DFT results

[HSE06 hybrid DFT] HgMnRb2Cl6 (R-3, #148), (10-10) surface, 8.4 Å film (remark: not the ground state): ionisation energy = 6.51 eV
[r2SCAN+D3(BJ)] SnGa2I6 (R3, #146), 2D sheet, 1 layer: ionisation energy = 6.17 eV
[r2SCAN meta-GGA] GaLiK2As2 (Cmce, #64), (110) surface, 4.8 Å film: ionisation energy = 3.13 eV
[MS0] InGeS3 (P-31m), sheet, 4 layers: ionisation energy = 6.44 eV
[WC] SnPb4S5 (C2/m, #12), (110) surface, 7.8 Å film: ionisation energy = 4.68 eV
[r2SCAN meta-GGA] InNaSe2 (R-3m, #166), (11-20) surface, 6.0 Å film: ionisation energy = 4.91 eV
[GGA-PBEsol] GaCuOS (P21/c, #14), (110) surface, 8.9 Å film: ionisation energy = 5.44 eV
[r2SCAN meta-GGA] SnPb4Se2Te3 (Cm, #8), (010) surface, 4.4 Å film: ionisation energy = 4.90 eV
[GGA-PBEsol] Si2C (I41/amd), (110) surface, 4.6 Å film: ionisation energy = 5.27 eV
[r2SCAN meta-GGA] InAl2As3 (Cc), (010) surface, 6.2 Å film: ionisation energy = 5.44 eV
[HSE06 hybrid DFT] PuK2Cl6 (C2/m, #12), (110) surface, 11.7 Å film (remark: doubtful: the cells may differ in a second way, such as a distortion that only some of them made, so their differences needn't come from the stated change): ionisation energy = 8.18 eV
[vdW-DF2] Cs2CuAuI6 (I4/mmm), (100) surface, 16.1 Å film: ionisation energy = 6.06 eV
[r2SCAN meta-GGA] ordered GaP0.5As0.5 (P21/m, #11), (010) surface, 5.9 Å film: ionisation energy = 5.07 eV
[DFT-LDA] CdPb2SeTe2 (Imm2, #44), (010) surface, 12.4 Å film: ionisation energy = 4.66 eV
[HSE06 hybrid DFT] TiHf3S4Se4, Nb dopant on a Hf site (site 2 of 3) in a sheet, 1 in 9: ionisation energy = 5.83 eV
[r2SCAN meta-GGA] Cs2HgF4 (I4/mmm), (001) surface, 7.1 Å film: ionisation energy = 5.17 eV
[GGA-PBEsol] Ca2AsH (P4/nmm, #129), (100) surface, 8.7 Å film: ionisation energy = 2.91 eV
[r2SCAN meta-GGA] TlPbRbBr6 (P312, #149), (11-20) surface, 3.8 Å film: ionisation energy = 6.85 eV
[HSE06 hybrid DFT] Sr2ZnNBi (P21/m, #11), (010) surface, 8.4 Å film: ionisation energy = 3.80 eV
[r2SCAN+SOC] BiSnSe3 (P21/m, #11), (010) surface, 8.1 Å film: ionisation energy = 5.16 eV
[HSEsol] Cd2MgSTe2 (P3m1, #156), (11-20) surface, 8.8 Å film: ionisation energy = 6.19 eV
[r2SCAN meta-GGA] wolframite nickel tungsten oxide, (010) surface, 11.2 Å film (remark: not the ground state): ionisation energy = 7.83 eV
[DFT-LDA] AlAuClBr3 (P1, #1), 2D sheet, 2 layers (remark: doubtful): ionisation energy = 6.96 eV
[GGA-PBEsol] SnSi6C (Cm, #8), (010) surface, 5.5 Å film: ionisation energy = 4.94 eV